gas-phase ion-pair formation e⁻ + GaMeF2 → GaMeF⁺ + F⁻ + e⁻ | B2GP-PLYP-D3(BJ)//ωB97X-D3(BJ) (remark: not checked against measurements) | 0 K thermochemical limit for the reaction: 9.40 eV
the gas-phase dissociative ionization e⁻ + TaF2 → TaF⁺ + F + 2 e⁻ | PBE0-D3(BJ)//ωB97X-D3(BJ) (remark: not checked against measurements; a ground state's spin is unsure) | 0 K thermochemical limit for the reaction: 14.10 eV